Formula & Space group & System & Theory & Remark & Formation enthalpy [eV/atom] \\
\hline
monoclinic ordered TaWGe0.5Si3.5 & No. 6 & 2 + 2 superlattice & SevenNet-l3i5 (machine-learned potential) & - & -0.34 \\
trigonal ordered SnS0.75SeTe0.25 & No. 156 & - & r2SCAN+D3(BJ) & - & -0.42 \\
orthorhombic ordered RhSi0.5Ge0.5 & No. 26 & 3 + 3 superlattice & SevenNet-0 (machine-learned potential) & - & -0.70 \\
Ta2Ti2Si3Ge & Pmmm & 1 + 1 superlattice & PET-MAD-S 1.6 (machine-learned potential) & - & -0.35 \\
orthorhombic Hf2PtAl intermetallic & No. 47 & - & LAK & doubtful: it includes the strain energy of another functional's geometry & -0.66 \\
trigonal PdNiSTe & No. 156 & - & rSCAN & doubtful: it includes the strain energy of another functional's geometry & -0.21 \\
CuPt-ordered InGaSb2 & R3m & - & PET-OMat-S (machine-learned potential) & - & -0.11 \\
trigonal ordered Cd0.75Hg0.25Se0.25S0.25Te0.5 & No. 156 & 1 + 1 superlattice & DFT (LDA) & - & -0.38 \\